Computed values

compound & case & theory & remark & result \\
\hline
β-Si3N4 & diffusion of interstitial S, doubly negative & r²SCAN & - & migration energy along [0 0 1] 0.10 eV \\
cuprite Cu2O & diffusion of interstitial Li, singly positive & r²SCAN & - & migration barrier for 3D diffusion 0.10 eV \\
zincblende AlAs & vacancy-assisted diffusion of substitutional Sc on Al sites, triply negative & r²SCAN & - & migration barrier for 3D diffusion 1.83 eV; highest transition state energy for dopant hopping 0.43 eV \\
hexagonal BN & diffusion of interstitial O, doubly negative & r²SCAN & this method missed its lab check & barrier height for (0 0 1) in-plane migration 0.25 eV \\
3C-SiC & diffusion of interstitial Co, singly positive, unpaired electrons: 2 & HSE06 & - & migration barrier for 3D diffusion 2.15 eV \\
polar orthorhombic HfO2 & vacancy-assisted diffusion of substitutional Mg on Hf sites, net charge -6 & r²SCAN & The guest and the vacancy have formal charges of one sign, so they may repel, and be kept together only by the definition & migration energy along [0 0 1] 2.38 eV; upper bound on the migration barrier in the (0 1 0) plane 2.42 eV; 3D migration energy Em (upper bound) 3.56 eV \\
zincblende GaAs & vacancy-assisted diffusion of substitutional Te on As sites, doubly positive & HSE06 & The guest and the vacancy have formal charges of one sign, so they may repel, and be kept together only by the definition; The lowest form's or the saddle's largest moves, in the smaller cell and then in HSE06, add up to over 0.8 Å, so HSE06's value is less sure; this method missed its lab check & activation energy for 3D migration 2.75 eV \\
monoclinic ZrO2 & diffusion of interstitial Al, triply positive & r²SCAN & - & migration energy for two-dimensional diffusion in the (1 0 0) plane 2.29 eV; 3D migration energy Em (upper bound) 2.70 eV \\
hexagonal La2O3 & diffusion of interstitial Si, net charge 0 & RPA+ on HSE06's orbitals & r2SCAN's value in the smaller cell, where this and the later corrections are taken, differs from the larger cell's by 0.21 eV; this method missed its lab check & barrier height for (0 0 1) in-plane migration 1.03 eV \\
ordered zincblende InGaAs2 & diffusion of interstitial Be, doubly positive & HSE06 & - & barrier height for (0 0 1) in-plane migration 0.96 eV \\
diamond-cubic C & diffusion of interstitial As, singly negative & RPA+ on r²SCAN's orbitals & The program warned of excitonic_instability at the lowest form or on the highest hop, so an electronic state may not be the lowest; At the highest saddle the closed shell isn't the lowest electronic state; If the spin changes on the way, to 2 unpaired electrons, the barrier in r2SCAN could be as low as 7.31 eV; If the spin changes on the way, to 2 unpaired electrons, the barrier in HSE06 could be as low as 7.57 eV; r2SCAN's gap at that k-point is only 0.31 eV in one structure, and the RPA is unsure at small gaps; r2SCAN's own value at that k-point differs by 0.80 eV from that with the cell's usual sampling, so the defect's levels disperse or its state differs & activation energy for 3D migration 8.07 eV \\
ordered zincblende SiGe & diffusion of interstitial Cu, net charge 0, unpaired electrons: 1 & RPA+ on HSE06's orbitals & At the lowest form or the saddle a carrier is only weakly bound, and spreads over much of the supercell; The lowest form's or the saddle's largest moves, in the smaller cell and then in HSE06, add up to over 0.8 Å, so HSE06's value is less sure; HSE06's gap at that k-point is only 0.32 eV in one structure, and the RPA is unsure at small gaps; The program warned of gap_may_close and lost_moment & activation energy for 3D migration 0.34 eV \\